compound & space group & system & functional & remark & distance from F to C (the nearest C) [Å] & distance from F to C (the 2nd nearest C) [Å] & distance from F to C (the 3rd nearest C) [Å] & distance from F to C (the 4th to 5th nearest C) [Å] \\
\hline
C & Fd-3m & interstitial F, neutral, 1 unpaired electron & DFT (PBEsol) & from a small supercell, whose images affect the defect strongly & 1.31 & 1.53 & 1.88 & 1.97 \\